Calculated properties

rev-vdW-DF2 run on CH3CH2CH2CH2* on Rh(211) finished: shortest C–Rh bond length between adsorbate and surface = 2.11 Å, shortest H–Rh bond length between adsorbate and surface = 1.89 Å, adsorbate C–H bond length = 1.17 Å, length of the longest C-C bond within the adsorbed species = 1.53 Å